DFT results

formula & symmetry & case & functional & remark & result \\
\hline
one Ru atom on free-standing 1H-MoS2 single layer with one column of S (upper and lower) substituted by O & - & adsorption site, 81-atom periodic sheet & r2SCAN+rVV10 & - & HOMO energy relative to the vacuum level on the atom's side -5.15 eV; LUMO energy relative to the vacuum level on the atom's side -4.43 eV \\
beta-silicon nitride & P63/m, No. 176 & Y_Si defect, total spin moment of 2 μB in the +1 charge state and 1 μB in the 0 charge state & DD-r2SCAN + one-dimensional multiphonon theory with HSE06 coupling & it has rearranged away from the named sites; from an extrapolated curve; such values missed their lab check badly, and real capture can be far faster & hole capture cross section by direct multiphonon emission at 300 K for the defect in charge state 0 1.5e-15 cm² \\
low-density a-InGaZnO4 (ρ = 5.24 g/cm³) & - & O atom (bonded to 3 In; 3.71 Å from the defect) at an O vacancy (charge 0; the missing O was bonded to 1 In, 1 Ga and 1 Zn; nearest metals Zn at 1.6 Å, Ga at 1.8 Å, In at 2.5 Å, Zn at 2.6 Å and In at 3.1 Å) & LAK on r2SCAN geometries & such values missed their lab check; a learned potential made the glass & NQCC C_Q for ¹⁷O 4.11 MHz \\
zirconium mononitride & Fm-3m, No. 225 & Si diffusing by the vacancy mechanism, Zr-substitutional, in a pair with V_Zr, rich limits at Δμi = 0 or zero vacancy formation energy, whichever is reached first, without other compounds & RPBE on r2SCAN geometries & the same calculation in r2SCAN missed its lab check; diffusion in real samples may be far faster & diffusion activation energy at the equilibrium vacancy concentration under Zr-rich conditions 5.23 eV; diffusion activation energy at the equilibrium vacancy concentration under N-rich conditions 3.26 eV \\
attack of HF(aq) that breaks the Si–N bond of Si(NH2)3-NH2 (a cluster representing silicon nitride) & - & with 3 extra explicit water molecules and 1 M etchant, via an associative route other than the lowest route identified & ωB97M-V/SMD//B3LYP-D4 & this method missed its lab check; ωB97M-V's Si-N barriers are far below those from measured etch rates & ΔG‡(25 °C, largest rise from reactants or any earlier minimum) 16.5 kJ/mol \\
OH-terminated amorphous SiO2 (4.1 OH nm⁻²) & - & full inhibitor layer of 1-hexene (bound by BuCHCH2 + H* → C6H13*), A = 1.45 nm², θ = 3.4 molecules nm⁻² & r2SCAN+rVV10 & one patch of a glass that a learned potential made; the slab has a lower form; this layer may not form & average carbon–oxygen distance for the bonds that attach the adsorbate to the surface 1.44 angstrom; mean qB of the largest adsorbed fragment of each molecule 0.61 e; change in the surface-normal dipole moment per cell compared with the uninhibited surface, positive if its positive end is on the vacuum side 0.86 e Å \\
SrVO3(001)/Pca2_1-Hf0.5Zr0.5O2(001)/SrVO3(001) heterostructure in short circuit with VO2 electrode termination at both interfaces & - & 8 cation planes thick, ordered alloy, cubic perovskite SrVO3 strained to fit the film, abrupt single-domain model, polarization counted from cubic fluorite & r2SCAN+rVV10 & not checked against measurements & minor principal strain imposed on the electrode to fit the film (positive in tension) -6.8 %; algebraically larger principal strain of the electrode made commensurate with the film (compression negative) -2.9 % \\
reaction Hdmap* → dmap* + H* on Ni/Si-terminated NiSi(111) & - & Hdmap: 1-dimethylamino-2-propanol, dmap: 1-dimethylamino-2-propoxide & r2SCAN+rVV10//rev-vdW-DF2 & the same calculation in rev-vdW-DF2 missed its lab check & transition-state energy relative to the adsorbed reactant 0.38 eV; ETS relative to the gas-phase reactant -1.15 eV \\
Gd-substituted polar orthorhombic ZrO2 with Gd on 6.25% of cation sites and 1.56% of the O sites vacant to compensate it & - & fully relaxed, single Zr30Gd2O63 SQS & DFT (PBEsol) & - & ⟨ε^S⟩, static relative permittivity 27.7; static k value along the long a-axis at fixed strain 22.5; static relative permittivity εr along the b axis at constant strain 28.8; static dielectric tensor component ε33 at fixed strain, with 3 along the polar axis c 31.8 \\
germanium & - & C_Ge–H_i pair, total magnetic moment 1 μB for q = 0 and 0 μB for q = -1, metastable configuration at q = -1 & HISS & this method missed its lab check & acceptor ionization energy (0/-) 0.80 eV; acceptor level (0/-) below Ec 0.26 eV \\
Ru(EtCp)2 adsorbed on amorphous HfO2 with 6.7 OH per nm² & - & molecular adsorption, coverage 0.84 nm⁻² & r2SCAN+rVV10 & one small patch, and a learned potential made the glass & surface preparation energy (distortion to the adsorption geometry) 0.06 eV; adsorbate contribution to the deformation energy 0.06 eV; interaction energy of the deformed adsorbate and surface -1.47 eV; dispersion component of the adsorption energy from the nonlocal correlation functional -0.84 eV \\
calcium- and titanium-codoped wurtzite AlN, with 16.7% and 16.7% of cation sites occupied, respectively & - & zero stress, one Al32Ca8Ti8N48 special quasirandom structure (SQS), single-domain & DFT (LDA) & not checked against measurements & C11 286 GPa; C12 140 GPa; C13 121 GPa; C33 230 GPa; C44 83 GPa \\
elementary step NH3* + I* ⟶ NH2* + HI* on Al-terminated γ-phase TiAl(110) & - & - & r2SCAN+rVV10//rev-vdW-DF2 & the same calculation in rev-vdW-DF2 missed its lab check; a lower minimum lies just before the saddle; only an estimate, as no saddle converged; the slab's lower magnetic state isn't used & activation energy relative to the separately adsorbed reactants 1.90 eV \\
aqueous species MoO3F(H2O)⁻ & - & distorted trigonal bipyramidal, singlet & ωB97M-V/SMD//B3LYP-D4 with no outer waters & - & molybdenum–fluorine Wiberg bond order (WBO) 0.53; min. Wiberg BO for Mo–O(oxo) 1.50; WBI_max(Mo=O) 1.54; Wiberg bond order between Mo and coordinated water 0.11 \\
dipolar dissociation (DD) channel e⁻ + SeH(NCO) → [NCO]⁻ + [SeH]⁺ + e⁻ (gas phase) & - & - & B2GP-PLYP-D3(BJ)//ωB97X-D3(BJ) & not checked against measurements & thermochemical threshold at 0 K 8.67 eV \\
aqueous conversion of [NiCl2(OH)(H2O)3]⁻ (octahedral, triplet) to [NiCl2(OH)(H2O)2]⁻ (square pyramidal, triplet) & - & mass-balanced with liquid-phase water & ωB97M-V/SMD//B3LYP-D4 with no outer waters & not checked against measurements & Gibbs energy change under standard-state conditions at 25 °C 1.3 kJ/mol \\